Calculated properties

crystal; symmetry; system; theory; remark; enthalpy of formation [eV atom⁻¹]; expt.
CaAuZn3; I4mm; -; r2SCAN; -; -0.41; -
cubic AlIn₃N₄; Pm3̄m, No. 221; -; PBEsol+D3(BJ); doubtful: it includes the strain energy of another functional's geometry; -0.15; -
monoclinic Pb₅SSe₂Te₂; C2/m, No. 12; -; HSE06; doubtful: it includes the strain energy of another functional's geometry; -0.53; -
orthorhombic NbPt₂ScSn₂; Pmn2₁, No. 31; -; r2SCAN; -; -0.95; -
orthorhombic CHfN₂Nb₃; Imm2, No. 44; -; MACE-MPA-0 (machine-learned potential); -; -0.95; -
tetragonal AlZn; P4/mmm, No. 123; -; LDA; doubtful: it includes the strain energy of another functional's geometry; 0.03; -
trigonal C₆Nb₅Si₂Ta₃; P3m1, No. 156; -; r2SCAN; -; -0.66; -
tetragonal Pd₂TiZn₃; P4mm, No. 99; -; MACE-MPA-0 (machine-learned potential); -; -0.42; -
monoclinic PdPtS₄; C2/m, No. 12; -; SevenNet-l3i5 (machine-learned potential); doubtful: it includes the strain energy of another functional's geometry; -0.26; -
orthorhombic SiTe (silicon monotelluride); Cmc2₁, No. 36; nanosheet, 1-layer slab; LDA; -; 0.09; -
tysonite-type bismuth trifluoride; -; -; r2SCAN+SOC; -; -2.44; BiF3 (phase not stated): formation enthalpy -216 kcal/mol (298 K)
tetragonal AgIn₈; I4/mmm, No. 139; -; SevenNet-0 (machine-learned potential); -; 0.02; -
monoclinic C₅Nb₂Ti₃; C2/m, No. 12; -; LDA; doubtful: it includes the strain energy of another functional's geometry; -0.88; -
monoclinic AlAsO₄ (aluminum arsenate); P2₁, No. 4; -; AM05; doubtful: it includes the strain energy of another functional's geometry; -1.69; AlAsO4 (P3121): formation enthalpy -1431.1 kJ/mol (298.15 K)
orthorhombic CeGaO₃ (cerium gallate); Pnma, No. 62; -; HSE06; doubtful: it includes the strain energy of another functional's geometry; -2.94; -
tetragonal Al₄SSeSi₂; I4̄, No. 82; -; LDA; -; -0.34; -